DFT results

With OFR2, we obtain for PdCoRu₂W₂Si₆ in #42 (remark: doubtful: it includes the strain energy of another functional's geometry) a formation energy of -0.19 eV per atom.

With HSE06+D3, we obtain for a two-dimensional (2D) nanosheet of Sn₂TeSe₆ in #12 (1 layer) a calculated smallest direct gap of 1.804 eV.